{"formula": "Lu₂Hf₂O₇", "sg": "No. 12", "xc": "HSE06 hybrid DFT", "computed direct gap Eg^dir [eV]": 5.98, "computed band gap with SOC [eV]": 5.75, "computed lowest direct bandgap including spin-orbit interaction [eV]": 5.94}
{"formula": "SrFeOsO₆", "sg": "No. 149", "xc": "HSE06 hybrid DFT", "computed direct gap Eg^dir [eV]": 0.80}
{"formula": "Na₃BaSr₂BiAs₂", "sg": "No. 38", "xc": "HSE06 hybrid DFT", "computed direct gap Eg^dir [eV]": 1.16, "computed band gap with SOC [eV]": 0.89, "computed lowest direct bandgap including spin-orbit interaction [eV]": 0.89}
{"formula": "Li(NH₃)At", "sg": "No. 4", "xc": "HSE06 hybrid DFT", "computed direct gap Eg^dir [eV]": 4.21, "computed band gap with SOC [eV]": 3.35, "computed lowest direct bandgap including spin-orbit interaction [eV]": 3.35}
{"formula": "C₂₀H₂₈Na₂O₂₆Zn", "sg": "No. 12", "xc": "r2SCAN+rVV10", "computed direct gap Eg^dir [eV]": 2.86}
{"formula": "Cs₃NpPu₂Se₆", "sg": "No. 12", "xc": "HSE06 hybrid DFT", "computed direct gap Eg^dir [eV]": 1.91}
{"formula": "Ba2Mn2NpN6", "sg": "R-3m", "xc": "HSE06 hybrid DFT", "computed direct gap Eg^dir [eV]": 0.51}
{"formula": "NaEuHgSb", "sg": "F-43m", "xc": "r2SCAN+rVV10", "computed direct gap Eg^dir [eV]": 0.32, "computed band gap with SOC [eV]": 0.09}
{"formula": "Na₃UGe₂Se₆", "sg": "No. 12", "xc": "HSE06 hybrid DFT", "computed direct gap Eg^dir [eV]": 1.56}
{"formula": "NaBrF₄", "sg": "No. 140", "xc": "HSE06 hybrid DFT", "computed direct gap Eg^dir [eV]": 4.85, "computed band gap with SOC [eV]": 4.81}
{"formula": "Na₃Mn₂SbO₆", "sg": "No. 12", "xc": "HSE06 hybrid DFT", "computed direct gap Eg^dir [eV]": 2.73, "computed band gap with SOC [eV]": 2.73}
{"formula": "Na₃Mn₃GeO₈", "sg": "No. 12", "xc": "HSE06 hybrid DFT", "computed direct gap Eg^dir [eV]": 3.25}
{"formula": "YAuO₃", "sg": "No. 57", "xc": "r2SCAN meta-GGA", "computed direct gap Eg^dir [eV]": 2.50, "computed band gap with SOC [eV]": 2.47}
{"formula": "YbGeI₄", "sg": "No. 12", "xc": "HSE06 hybrid DFT", "computed direct gap Eg^dir [eV]": 2.05, "computed band gap with SOC [eV]": 1.44, "computed lowest direct bandgap including spin-orbit interaction [eV]": 1.45}
{"formula": "FeIBr", "sg": "No. 2", "xc": "HSE06 hybrid DFT", "computed direct gap Eg^dir [eV]": 3.12, "computed band gap with SOC [eV]": 3.05}
{"formula": "C₆H₅N₃O₂", "sg": "No. 19", "xc": "HSE06 hybrid DFT", "computed direct gap Eg^dir [eV]": 2.84, "computed band gap with SOC [eV]": 2.61}
{"formula": "LiCdInO₃", "sg": "No. 11", "xc": "HSE06 hybrid DFT", "computed direct gap Eg^dir [eV]": 2.57, "computed band gap with SOC [eV]": 2.52}
{"formula": "CaBrCl", "sg": "P21/m", "xc": "HSE06 hybrid DFT", "computed direct gap Eg^dir [eV]": 5.99, "computed band gap with SOC [eV]": 5.90}
{"formula": "BiFeF₆", "sg": "No. 148", "xc": "HSE06 hybrid DFT", "computed direct gap Eg^dir [eV]": 4.24, "computed band gap with SOC [eV]": 4.11}
{"formula": "AuPSe4", "sg": "P-1", "xc": "HSE06 hybrid DFT", "computed direct gap Eg^dir [eV]": 1.88, "computed band gap with SOC [eV]": 1.65, "computed lowest direct bandgap including spin-orbit interaction [eV]": 1.90}
{"formula": "C9H10O3", "sg": "P21", "xc": "HSE06 hybrid DFT", "computed direct gap Eg^dir [eV]": 4.61, "computed band gap with SOC [eV]": 4.56}
{"formula": "GeNb₂O₆", "sg": "No. 9", "xc": "HSE06 hybrid DFT", "computed direct gap Eg^dir [eV]": 2.75, "computed band gap with SOC [eV]": 2.68}
{"formula": "KCo₂F₆", "sg": "No. 12", "xc": "HSE06 hybrid DFT", "computed direct gap Eg^dir [eV]": 0.55}
{"formula": "CeMnH5", "sg": "Cmcm", "xc": "HSE06 hybrid DFT", "computed direct gap Eg^dir [eV]": 1.59}
{"formula": "Y2NiRuO6", "sg": "P21/c", "xc": "HSE06 hybrid DFT", "computed direct gap Eg^dir [eV]": 1.89}
{"formula": "ordered CeBr₂.₅Cl₀.₅", "sg": "No. 6", "xc": "HSE06 hybrid DFT", "computed direct gap Eg^dir [eV]": 4.39}
{"formula": "TlIn3S5", "sg": "C2/m", "xc": "HSE06 hybrid DFT", "computed direct gap Eg^dir [eV]": 2.65, "computed band gap with SOC [eV]": 2.52, "computed lowest direct bandgap including spin-orbit interaction [eV]": 2.62}
{"formula": "Cs₅PaSe₅", "sg": "No. 5", "xc": "r2SCAN+rVV10", "computed direct gap Eg^dir [eV]": 1.84, "computed band gap with SOC [eV]": 1.58}
{"formula": "RbAcPdO₃", "sg": "No. 12", "xc": "r2SCAN meta-GGA", "computed direct gap Eg^dir [eV]": 1.08, "computed band gap with SOC [eV]": 0.52}
{"formula": "C₁₅H₁₁Br₂N₃Zn", "sg": "No. 15", "xc": "HSE06 hybrid DFT", "computed direct gap Eg^dir [eV]": 3.67, "computed band gap with SOC [eV]": 3.57}
{"formula": "C9H14N2O6", "sg": "P21", "xc": "HSE06 hybrid DFT", "computed direct gap Eg^dir [eV]": 5.75, "computed band gap with SOC [eV]": 5.75}
{"formula": "Cu₂CoMn₃(PO₄)₆", "sg": "No. 1", "xc": "HSE06 hybrid DFT", "computed direct gap Eg^dir [eV]": 2.20}